Task: estimate the r²SCAN result for a Si dangling bond (backed by three C) with N in place of the Si near the interface of SiO2 on the polar faces of 4H-SiC (model 2) (0.8 Å into the 4H-SiC from interface 1, the Si face, (0001), of 4H-SiC against SiO2) (remark: one site in one model; shallow levels aren't counted).
Answer: trap charge state in equilibrium with EF at Ev of 4H-SiC 1 e and stable defect charge in the n-type limit (EF = E_CBM) of 4H-SiC 0.00 e